{"formula": "tetragonal VCoSi₂", "sg": "P4/mmm, No. 123", "xc": "r2SCAN", "mean atomic volume [Å³/atom]": 11.5}